When a Hf atom (bonded to 8 O at 2.05 to 2.60 Å; 3.3 Å from the defect's centre; 1.4 Å into the monoclinic HfO2 from the interface) at an O vacancy with added N (charge +2; spin moment 1 μB; 0.3 Å into the amorphous SiO2 from the interface) in a stack of HfO₂ (monoclinic, (001) orientation) on SiO₂ (amorphous) is calculated with PBEsol ΔSCF on HSE06 geometries (remark: atoms' shifts narrowly missed their lab check; one small model of the interface; the mean of any spin-split line; includes a wider rearrangement of the stack; atoms move off their sites; the frozen core made Hf's shifts 21% too large in test molecules), the EB(Hf 4f, with defect) − EB(Hf 4f, same atom without defect) is 0.69 eV.